L10 VRh, In$_{\mathrm{Rh}}$, 1 of 16 replaced by SG4 => electronic density of states near the Fermi level (within about 0.4 eV) 1.004 states/eV per atom
Zr$_2$MnZn (No. 123) by r2SCAN-L => electronic density of states near the Fermi level (within about 0.4 eV) 0.902 states/eV per atom
Rh (Fm-3m), Pb substituting for Rh, 1 in 27 by PBEsol => electronic density of states near the Fermi level (within about 0.4 eV) 1.428 states/eV per atom
Ba$_2$Pd$_4$AuSn$_3$ (No. 115), neutral V$_{\mathrm{Au}}$, 40 atoms/cell by HSE06 => electronic density of states near the Fermi level (within about 0.4 eV) 0.451 states/eV per atom
Ta$_7$Nb$_9$ (No. 221), neutral V$_{\mathrm{Nb}}$ (next to 8 Nb), 32 atoms/cell by HISS => electronic density of states near the Fermi level (within about 0.4 eV) 0.945 states/eV per atom
ScFe$_{12}$ (No. 71), neutral V$_{\mathrm{Fe}}$ (site 2 of 3), 26 atoms/cell by PBEsol (remark: doubtful: it relaxed to a cell whose proportions differ from the given one's by over 8%) => electronic density of states near the Fermi level (within about 0.4 eV) 1.226 states/eV per atom, spin polarisation of the electronic states near the Fermi level 8.10 %, net magnetic moment of the simulation cell (spin only) 41.8 Bohr magnetons, maximum local spin moment 2.959 Bohr magnetons
Zr$_3$TiN$_4$ (No. 2), C$_{\mathrm{N}}$ (next to 1 Ti and 5 Zr), 1 of 16 replaced by HISS => electronic density of states near the Fermi level (within about 0.4 eV) 0.306 states/eV per atom
La$_8$IrPt$_5$ (No. 82), Hf$_{\mathrm{La}}$ (next to 3 Pt), 12.5% Hf doping by r2SCAN+rVV10 => electronic density of states near the Fermi level (within about 0.4 eV) 0.750 states/eV per atom
Y$_2$NiGe$_2$ (No. 12) by OFR2 => electronic density of states near the Fermi level (within about 0.4 eV) 0.635 states/eV per atom
MgY$_4$AuZn$_2$ (No. 166), In$_{\mathrm{Mg}}$, 1 of 4 replaced by HSE06 => electronic density of states near the Fermi level (within about 0.4 eV) 0.555 states/eV per atom
Hf$_2$TaSe$_3$Te$_3$ (No. 156), neutral V$_{\mathrm{Te}}$ (site 1 of 3), 36 atoms/cell by r2SCAN+D3(BJ) => electronic density of states near the Fermi level (within about 0.4 eV) 0.417 states/eV per atom
YSc$_3$CNS$_2$ (No. 12) by r2SCAN+D3(BJ) => electronic density of states near the Fermi level (within about 0.4 eV) 0.249 states/eV per atom, enthalpy of mixing ΔH$_{mix}$ from the P2/m end members Y$_4$CNS$_2$ and Sc$_4$CNS$_2$ 43.36 meV atom⁻¹
LaNiO$_3$ (No. 167), Rh$_{\mathrm{Ni}}$, 25% Rh doping by r²SCAN (remark: doubtful) => electronic density of states near the Fermi level (within about 0.4 eV) 0.308 states/eV per atom, spin polarisation of the electronic states near the Fermi level 56.81 %, net magnetic moment of the simulation cell (spin only) 3 Bohr magnetons
SrCuNiP$_2$ (No. 119) by PBEsol => electronic density of states near the Fermi level (within about 0.4 eV) 0.315 states/eV per atom
Mg$_7$In$_4$Sn (No. 164), neutral V$_{\mathrm{In}}$ (site 1 of 2), 48 atoms/cell by r2SCAN+D3(BJ) => electronic density of states near the Fermi level (within about 0.4 eV) 0.342 states/eV per atom
LaAg8Zn4 (I4/mmm), Mg substituting for Ag (12-fold site), 12.5% Mg by r2SCAN+rVV10+SOC => electronic density of states near the Fermi level (within about 0.4 eV) 0.379 states/eV per atom